{"compound": "CH2OH* on hfac-precovered Rh(111) (1.3 hfac/nm²)", "system": "1.57 nm² cell, hfac: hexafluoroacetylacetonate", "method": "r²SCAN+rVV10//rev-vdW-DF2", "remark": "the same calculation in rev-vdW-DF2 missed its lab check on clean surfaces; the slab's lower magnetic state isn't used", "formation energy (against CH4(g), H2O(g) and H2(g)) [eV]": 0.52}
{"compound": "SiH3 adsorbed on Si-terminated CoSi2(111) carrying 3.4 preadsorbed C2H5C5H4 per nm²", "system": "1.49 nm² cell", "method": "RPBE//rev-vdW-DF2", "remark": "the same calculation in rev-vdW-DF2 missed its lab check on clean surfaces; the surface itself rearranges; the layer has a lower arrangement that the search missed", "formation energy (against SiH4(g) and H2(g)) [eV]": -0.97}